F6 Ga1 Mg2 Rb1 (space group R3m, #160) was studied in TASK, where its theoretical difference between the minimum direct gap and the fundamental gap with the TASK functional equals 0.10 eV.
I1 N1 Zn2 (space group Pnma, #62) was studied in TASK, where its theoretical difference between the minimum direct gap and the fundamental gap with the TASK functional equals 0.04 eV.
Within TASK, F6 Rb3 Y1 (space group R3, #146) is found to have a theoretical difference between the minimum direct gap and the fundamental gap with the TASK functional of 0.07 eV.
Within TASK, B2 F2 O3 Sn1 (space group P31m, #157) is found to have a theoretical difference between the minimum direct gap and the fundamental gap with the TASK functional of 0.20 eV.